Simulation summary

formula, symmetry, system, method, result
Ti4SiP3, P-6m2, -, PBEsol, shear modulus 57 GPa; modulus of elasticity in tension 152 GPa
MgCu2Si2, I4/mmm, (112) surface, PBEsol, work function Φ 4.65 eV